DFT results

According to LDA, neutral antisite molybdenum on the selenium sublattice in MoSSe (#187) (vs. pure elements, 24 atoms/cell) (remark: doubtful: it includes the strain energy of another functional's geometry) has a formation energy of 5.3 eV. According to AM05, a neutral missing tellurium atom in wurtzite magnesium telluride (36-atom simulation cell, Te-rich chemical potentials) (remark: doubtful: it includes the strain energy of another functional's geometry) has a formation energy of 3.4 eV. At the LDA level, a neutral missing oxygen atom (site 1 of 2) in CrCuOS (#6) (vs. pure elements, 32 atoms/cell) (remark: doubtful: it includes the strain energy of another functional's geometry) shows a formation energy of 4.0 eV. According to MACE-MPA-0 (machine-learned potential), a neutral N vacancy (site 2 of 2) in Ti2HfCN2 (Imm2) (30-atom cell, from the pure elements) has a formation energy of 3.2 eV. At the PW91 level, a neutral missing oxygen atom (site 4 of 4) in Sn₃GeO₈ (#47) (vs. pure elements, 24 atoms/cell) (remark: doubtful: it includes the strain energy of another functional's geometry) shows a formation energy of 3.2 eV. At the rev-vdW-DF2 level, neutral fluorine in an interstitial position in TaCrSe₄ (#187) (vs. pure elements, 24 atoms/cell) (remark: doubtful) shows a formation energy of -1.3 eV. According to LDA, a neutral missing magnesium atom (site 1 of 2) in Zn₂MgO₃ (#146) (vs. pure elements, 24 atoms/cell) (remark: doubtful: it includes the strain energy of another functional's geometry) has a formation energy of 8.7 eV. At the PBE level, a neutral As interstitial in Ga2NAs (P3m1) (32-atom cell, from the pure elements) shows a formation energy of 2.8 eV. At the PET-OMAD-S (machine-learned potential) level, a neutral missing silicon atom (site 1 of 2) in PdPtSi₂ (#11) (vs. pure elements, 32 atoms/cell) shows a formation energy of 1.1 eV. At the r²SCAN level, a neutral Ge vacancy (site 1 of 2) in SnGe2Si3N8 (Pm) (28-atom cell, from the pure elements) (remark: doubtful: it includes the strain energy of another functional's geometry) shows a formation energy of 8.8 eV. At the PBEsol level, a neutral missing carbon atom in PdK₂C₂ (#164) (vs. pure elements, 30 atoms/cell) (remark: doubtful: it includes the strain energy of another functional's geometry) shows a formation energy of 3.7 eV. At the LDA level, a neutral missing germanium atom (site 2 of 7) in Ge₇Si (#156) (32-atom simulation cell, Si-rich chemical potentials) (remark: doubtful) shows a formation energy of 2.3 eV. According to PBEsol, a neutral missing carbon atom (site 5 of 5) in SnSi₄C₅ (#160) (vs. pure elements, 40 atoms/cell) has a formation energy of 3.4 eV. At the PBEsol level, a neutral Al-on-Ga antisite in GaAl3O6 (R3) (40-atom cell, from the pure elements) shows a formation energy of -3.0 eV. At the PBEsol level, neutral lithium in an interstitial position in gallium antimonide (32-atom simulation cell, Sb-rich chemical potentials) (remark: doubtful) shows a formation energy of -0.1 eV. According to r²SCAN, a neutral N vacancy (next to 1 B) in AlBN2 (P3m1) (under -1% of biaxial strain in the (0001) plane, 36-atom cell, from the pure elements) (remark: doubtful: it includes the strain energy of another functional's geometry) has a formation energy of 4.8 eV.